ωB97M-V/SMD//B3LYP-D4 gives the oxidative reaction of Cl2 with the Si–H bond of the silicon model cluster Si(SiH3)3–H in aqueous medium (3 further explicit waters, etchant at 1 mol/L) (remark: this method missed its lab check) a reactant complex (RC) electronic energy relative to infinitely separated reactants of -26.4 kJ mol⁻¹ and an electronic energy change from the isolated reactants to the product complex of -366.6 kJ mol⁻¹. LAK with a full core hole on r2SCAN geometries predicts that an O atom (neighbours Ga at 1.88 Å (which has 5 O), In at 2.08 Å (6 O), In at 2.22 Å (6 O)) in amorphous In-Ga-Zn-O (In:Ga:Zn = 4:2:3) (pristine structure from quench run 5, 1 eV line broadening, absolute energy scale set by the measured peak of ZnO) (remark: not checked against measurements; a learned potential made the glass) has a cross section at the 1st of 3 maxima in the O K-edge NEXAFS spectrum of 0.79 Mb, an O K-edge XAS intensity at the top of peak 2 of 3 (as a cross section) of 1.05 Mb and an O K-edge absorption cross section at the 3rd of 3 peaks of 0.42 Mb. HSE06 ΔSCF on r2SCAN geometries predicts that a Ga atom (with a share of the trapped electrons; neighbours O at 1.90, 1.98 and 1.98 Å; nearest metal Zn at 2.42 Å; 1.75 Å from the defect) at an O vacancy with one H 2.2 Å away (charge -1; as H on metal; the missing O was bonded to 1 In, 1 Ga and 2 Zn; the metals nearest to the vacant site are Ga at 1.7 Å, Zn at 1.8 Å, Zn at 2.3 Å, In at 2.4 Å and Zn at 2.9 Å) in amorphous InGaZnO4 (cooled at 3 K/ps) (remark: not checked against measurements; a learned potential made the glass; metals trap two of the electrons, and in HSE06 such forms are almost never as stable as charge +1; without the cell's charged background, about 0.2 eV higher per unit of positive charge) has a Ga 2p XPS binding energy shift vs. the mean over Ga atoms in the defect-free film of -0.33 eV. r2SCAN predicts that Ti on Zn's site in zinc-blende ZnSe (F-43m) (in its lowest form at each charge) (remark: not checked against measurements) has a relaxation volume at charge +1, Fermi level at the top of the valence band of 9.7 Å³, a relaxation volume (charge state +1, electron reservoir at the CBM) of 20.2 Å³, a minimum dE_f/dε over defect orientations for biaxial tensile strain in the (001) plane, q = +1, E_F at the VBM of -39 meV/%, a max. slope of formation energy vs. (001) biaxial tensile strain across orientational variants of the defect, q = +1, E_F = VBM of -20 meV/%, a strain derivative of the defect formation energy for uniaxial stress along [110] (tensile strain positive), charge state +1, E_F at the VBM, minimum over defect orientations of -20 meV/% and a formation energy change per unit tensile strain under [110] uniaxial stress, highest value over orientations, q = +1, E_F at the valence band maximum of -10 meV/%. r2SCAN predicts that vacancy-mediated sodium diffusion in RuTi (Pm-3m, cubic) (on the Ru sublattice, in a pair with one Ru vacancy) has a Q_B(Na, TS) from Bader charge analysis of 0.68 e, a magnetic moment of Na at the transition state of 0 μB, a saddle-point relaxation volume of 7.2 Å³, a d_min(Na-Ti) at the TS of 2.71 Å and a d_min(Na-Ru) at the TS of 3.02 Å. rev-vdW-DF2 predicts that the reaction AlCl* + H* → Al* + HCl* on Al-terminated D023-ZrAl3(110) (remark: this method missed its lab check; only an estimate, as no saddle converged) has an activation energy E_a (reference: reactants adsorbed separately) of 1.85 eV. r2SCAN+rVV10 gives the band of the C-H stretch of CH3 bonded to N (the higher in wavenumber of 2 such; one mode per cell) at the reacting site after the step SiMe3(NMe2) → SiMe3* + NMe2* on Mo(110), with half a layer of O in threefold hollows (2×1) (1.1 nm² cell) (remark: the product may have lower forms) an average bond length for the stretching mode of 1.098 Å and a Cartesian spring constant between the bonded atoms along the internuclear axis of 28.6 eV/Å². harmonic transition-state theory on optB88-vdW//rev-vdW-DF2 gives the reaction CH3CHCHC* → CH3CCHC* + H* on Al/Cu-terminated θ-CuAl2(101) (remark: the same calculation in rev-vdW-DF2 missed its lab check on barriers; the surface itself rearranges) a log10 of the forward rate coefficient in s⁻¹ at 200 °C of 3.5, a log10 of the forward rate coefficient in s⁻¹ at 300 °C of 5.3, a log10 of the forward rate coefficient in s⁻¹ at 400 °C of 6.5 and a lg(k_rev/s⁻¹) at 300 °C, site-normalised, unit coverages of 4.4. r2SCAN+rVV10 predicts that Ir/Re(0001) (single adatom) (remark: this method missed its lab check on barriers) has an activation energy for adatom hopping along the easiest direction of 0.709 eV. r2SCAN gives oxygen-site phosphorus in α-quartz GeO2 a number of singly occupied orbitals in the +7 charge state of 0.0. optB88-vdW//rev-vdW-DF2 gives SiHCl2 adsorbed on Co/Si-terminated CoSi(100) precovered with 2.6 acac per nm² (1.56 nm² cell, acac: acetylacetonate) (remark: the same calculation in rev-vdW-DF2 missed its lab check on clean surfaces; the clean surface's cell may differ in width) a coverage-induced change in adsorption energy from the clean surface (positive if weaker) of 0.08 eV. HSE06 + one-dimensional multiphonon theory predicts that N on C's site next to interstitial H in C (Fd-3m) (net spin 1 μB at charge +1 and 0 μB at charge 0) (remark: such values missed their lab check badly, and real capture can be far faster) has a direct MPE hole capture cross section at 300 K (initial charge 0) of 6.1e-16 cm², a direct MPE hole capture cross section at 150 K (initial charge 0) of 8.6e-16 cm², a direct MPE hole capture cross section at 450 K (initial charge 0) of 5.1e-16 cm², a C_p (300 K, direct multiphonon capture, defect charge q = 0 before capture) of 9.1e-09 cm³/s and a thermal activation energy of σ_p near 300 K, hole capture by the defect in charge state 0 of -0.01 eV. r2SCAN+rVV10 gives NO precursor or reactant on an unpassivated β-Si3N4(0001) surface (undissociated, 0.67 molecules/nm²) (remark: not checked against measurements; the surface is metastable, as it has a lower form) a ΔE_ads (negative means binding) of -2.19 eV. HSE06 predicts that hafnium-site nickel in hafnon (HfO4Si) (total magnetic moment 2 μB for q = -2 and 1 μB for q = -3) (remark: such energies were too low in their lab check) has a vertical absorption energy for exciting an electron from the defect at charge -3 to the conduction band of 1.69 eV and a vertical emission energy for radiative hole capture at charge state -3 of 5.55 eV. ωB97M-V without VV10//ωB97X-D3(BJ) predicts that gaseous PH2(NiPr2) (name: (diisopropylamino)phosphine) (remark: not checked against measurements) has a mean static electronic polarizability ⟨α⟩ of 16.4 Å³. PBEsol on HSE06 geometries gives Ti on Hf's site next to Zr on Hf's site in monoclinic HfO2 (P21/c) (charge -1, spin 1/2, about C1 symmetry, nucleus: Ti with 7 O at 2.03 to 2.32 Å, part of the defect and with the most spin) (remark: transition-metal guests' couplings missed their lab check; the orbital term is left out, and may be large) a ⁴⁷Ti anisotropic hyperfine coupling b (A∥ = a + 2b) of 14.9 MHz. r2SCAN-D4//ωB97X-D3(BJ) predicts that the protolytic elimination of HCl from Ti(CH3)Cl3 + HCOOH to form Ti(HCOO)(CH3)Cl2 in the gas phase (remark: the same calculation in ωB97M-V missed its lab check on transition metals' reaction enthalpies) has an enthalpy of reaction at 298 K of 16.3 kJ mol⁻¹. ωB97M-V/SMD//B3LYP-D4 with 12 explicit outer waters gives [Sn(C10H12N2O8)(H2O)2] in water (square antiprismatic, singlet, ligand bound by 2 amine N and 4 carboxyl O; ligand, in any protonation state: ethylenediaminetetraacetate) a net IAO charge on the outer-sphere waters of -0.08 e. HSE06 predicts that V_O with added S near the a-La2O3/a-SiO2 interface (0.5 angstroms inside the La2O3 (amorphous) from interface 1) (remark: one site in one model; not checked against measurements) has a binding energy of S relative to a free S atom (positive if bound), charge state +1 before and after binding of 3.87 eV, a binding energy of S relative to a free S atom (positive if bound), charge state 0 before and after binding of 5.08 eV and a S binding energy with E_F at midgap of a-La2O3 (free-atom reference, positive = bound) of 5.08 eV. r2SCAN ΔSCF on r2SCAN+rVV10 geometries gives a Ti atom (bonded to 4 Br, and to 4 Rh of the surface) of intact adsorbed TiBr4 on bare Rh(111) slab (adsorbate coverage of 1.01 per nm²) (remark: not checked against measurements; partly dissociated, with a bond stretched by over 18%; less sure for a transition metal in a compound) a work-function-corrected Ti 2p3/2 binding energy shift vs. Ti with 4 bonded Br neighbours in TiBr4 vapour (Φ of the adsorbate-free surface added) of -4.31 eV, an initial-state Ti 2p3/2 binding energy shift (vs. Ti bound to 4 Br in gaseous TiBr4, work function of the adsorbate-free surface added) of -1.20 eV and a final-state (FS) term of the Ti 2p3/2 CLS (ref. Ti bound to 4 Br in TiBr4 gas, adsorbate-free surface WF added) of -3.11 eV. transition-state theory on r2SCAN+rVV10 with rev-vdW-DF2's prefactor gives an isolated Na adatom on the bare RuAl(110) surface (remark: this method missed its lab check on barriers; the program warned about an electronic state; the slab's magnetism may be an artefact; the prefactor is assumed, and may be tenfold off; only a scale, as the barrier is under 3 kT) a hopping rate per path in the easiest direction at 25 °C of 1.1e+11 s⁻¹, a hopping rate per path in the easiest direction at 100 °C of 1.9e+11 s⁻¹, a hopping rate per path in the easiest direction at 250 °C of 3.7e+11 s⁻¹ and a hopping rate per path in the easiest direction at 400 °C of 5.3e+11 s⁻¹. r2SCAN+rVV10//rev-vdW-DF2 predicts that CH3O-precovered (7.8 nm⁻²), Si-terminated NbSi2(10-12) with adsorbed SiH3SiH2SiH2 (lateral cell area: 1.53 nm²) (remark: the same calculation in rev-vdW-DF2 missed its lab check on clean surfaces; the surface itself rearranges; the layer rearranges into a higher form than its reference, and a lower one may exist) has an E_form using SiH4 gas and H2 gas as references of 0.12 eV. r2SCAN+rVV10 predicts that F substituting for the O of an O dangling bond backed by a single Si, near the a-SiO2/monolayer MoS2 interface (3.4 angstroms inside the SiO2 (amorphous) from interface 2) (remark: one site in one model; not checked against measurements) has a passivation reaction energy (negative if exothermic) exchanging atoms with F2 molecules and O2 molecules (Fermi level at mid-gap of monolayer MoS2) of -3.54 eV. r2SCAN ΔSCF on r2SCAN+rVV10 geometries gives an F atom (bonded to 3 Ta of the surface; one of 3 alike) of reacted ClF3 (split into Cl (on Ta) and 3 × F (on Ta)) on bare Ta(110) slab (adsorbate coverage of 0.81 per nm²) (remark: not checked against measurements; other products may be lower) a ΔE_B(F 1s) + Φ(adsorbate-free surface), relative to the average over 3 F bonded to Cl in gaseous ClF3 of -2.81 eV, an initial-state part of the F 1s shift (relative to F bonded to Cl in gaseous ClF3, a mean over 3 such atoms, after adding the adsorbate-free surface's work function) of 0.13 eV and a final-state (screening) part of the F 1s shift (relative to F bonded to Cl in gaseous ClF3, a mean over 3 such atoms, after adding the adsorbate-free surface's work function) of -2.94 eV.